First-principles data

- příbramite (copper antimony diselenide) (space group Pnma): GGA-PBE unit-cell edge length a 6.462 Å, unit-cell parameter b 4.045 Å, unit-cell parameter c 15.04 Å, ρ 5.799 g/cm³, average distance from each atom to its closest neighbor 2.478 Å, smallest interatomic separation 2.418 Å
- In3GaAlSb5 (space group R3m), (11-20) surface, 9.0 Å film: GGA-PBEsol electron affinity χ 3.95 eV